Compound; Symmetry; System; expt.; Theory; Remark; Result
Sn5S3Se2; Imm2; at the lattice parameters of Pb5S3Se2; -; PBE; doubtful: the gap is so narrow that the bands may be inverted; electron effective mass m* 0.15 m0
SnPd2Te4Se2; P3m1; -; -; PBE+D3(BJ); -; V/N 24.1 Å3/atom
MgTiSe3; Cm; -; -; LDA; -; V/N 21.6 Å3/atom
LiAg2F6; P321; -; -; PBE; -; electronic DOS in a window of about ±0.2 eV centered on the Fermi energy 0.451 states/eV per atom
InGa3Sb4; Pmm2; -; -; PBE+D3; -; formation enthalpy -0.15 eV per atom
ScPtAgGa; F-43m; -; -; MACE-MPA-0 (machine-learned potential); -; lowest q = 0 optical phonon frequency ν_opt (minus sign if imaginary) 97.34 1/cm
PbSiGe2; Pmm2; +1.6% [100] uniaxial strain, lateral dimensions fixed; -; PBE+SOC; -; calculated band gap 0.00 eV
1T-TiS2; P-3m1; biaxially strained by +2% in the (0001) plane, cell otherwise fixed; unstrained TiS2 (C6 (CdI2 type), P-3m1): optical gap 0.7 eV (298 K, near-stoichiometric, slightly Ti-rich); LDA; -; calculated band gap 0.00 eV